Computed values

DFT-LDA predicts that YPtPdIn (P63mc) (remark: doubtful: it includes the strain energy of another functional's geometry) has a formation energy of -0.9 eV per atom.